Simulation summary

crystal & space group & theory & mean atomic volume [Å³/atom] \\
\hline
NbCrSi & No. 189 & r2SCAN meta-GGA & 14 \\
Ta2NbW9 & No. 71 & SOGGA11 & 17 \\